aqueous cleavage of the Si-H bond of Si(SiH3)3-H (a cluster model of silicon) by water (helped by F⁻), 3 additional explicit water molecules, 1 M etchant, associative mechanism / DLPNO-CCSD(T)/CBS//B3LYP-D4 plus ωB97M-V/SMD solvation (remark: this method missed its lab check; the change with temperature is unreliable) / log10 of the Eyring rate per bond in s⁻¹ (80 °C, 1 mol/L of etchant): -9.2
wurtzite BeO (P63mc), Mo on Be's site, with the pure elements as reservoirs / HSE (remark: a hybrid suits this metal reservoir poorly; not checked against measurements) / formation energy with Fermi level in mid gap: 8.80 eV / most stable charge with Fermi level in mid gap: 1 e / formation energy with Fermi level at valence band top (charge +4): -1.34 eV / formation energy with Fermi level at valence band top (charge +3): -1.05 eV / formation energy with Fermi level at valence band top (charge +2): 0.15 eV / formation energy with Fermi level at valence band top (charge +1): 4.02 eV
first transition state (TS1) in the aqueous reaction of F⁻ with SiH(SiH₃)₂-GeH₃ (SiGe model cluster, Si-Ge scission), 3 further explicit waters, etchant at 1 mol/L, associative path; at this point: Si-F forms / ωB97M-V/SMD//B3LYP-D4 / Si-Ge Wiberg bond order (bond to the leaving group): 0.83 / intrinsic atomic orbital charge on the central Si: 0.28 e / intrinsic atomic orbital charge on the leaving Ge: 0.06 e / Si-F Wiberg bond order (forming bond): 0.19
Si₂Cl₆/H/Si₀.₅Ge₀.₅(100)-(2×1) with 1 ML H, i.e. one H per surface dimer atom, 0.82 intact molecules per nm² / r2SCAN+rVV10 (remark: not checked against measurements; one random arrangement of the alloy) / adsorption energy (negative if bound): -0.49 eV
amorphous HfO₂ film surface with an areal OH density of 6.7/nm², reaction O-[C4H12NSi]* + Hf(NMe2)4 → O-Hf(NMe2)3* + [C4H12NSi]NMe2 (Hf(NMe2)4 = tetrakis(dimethylamido)hafnium) at a full inhibitor layer of bis(dimethylamino)dimethylsilane (bound by SiMe2(NMe2)2 + H* → SiC4H12N* + C2H7N; 1.7 per nm²), lateral cell area: 1.19 nm² / r2SCAN+rVV10 (remark: not checked against measurements; one patch of a glass that a learned potential made; other bonds change too) / reaction energy (from the separated reactants to the adsorbed products): 0.06 eV / reaction energy (from the separated reactants to the separated products): -0.34 eV
isolated system of one neutral indium atom and one neutral tin atom, lowest-energy electronic solution found / scalar-relativistic r2SCAN / highest occupied orbital energy (2.4 Å apart): -4.60 eV
reaction Rh(MeCp)(chd)* → Rh(MeCp)* + chd* on Rh(211), chd: 1,3-cyclohexadiene / harmonic transition-state theory on r2SCAN+rVV10//rev-vdW-DF2 (remark: the same calculation in rev-vdW-DF2 missed its lab check on barriers; DFT didn't follow the whole path; the slab's lower magnetic state isn't used) / log10 of the forward rate constant in s⁻¹ (200 °C): 11.8 / log10 of the forward rate constant in s⁻¹ (300 °C): 12.0 / log10 of the forward rate constant in s⁻¹ (400 °C): 12.2 / log10 of the backward rate constant in s⁻¹ (300 °C, per site at unit coverages): -7.8 / log10 of the reaction probability per collision from the gas (300 °C): 0.0
amorphous In-Ga oxide (In:Ga = 3:1), Ga atom (neighbours O at 1.80, 1.83 and 1.85 Å; H at 1.69 Å; nearest metal Ga at 3.11 Å; 1.69 Å from the defect) at an O vacancy holding one H (charge +1; as H on metal; the missing O was bonded to 2 In and 2 Ga; nearest metals Ga at 2.0 Å, In at 2.1 Å, Ga at 2.3 Å, In at 2.7 Å and Ga at 3.3 Å) / HSE06 on r2SCAN geometries (remark: such values missed their lab check; a learned potential made the glass; the sign means little, as η is near 1) / quadrupole coupling C_Q of ⁷¹Ga: -19.3 MHz / field-gradient asymmetry η: 0.92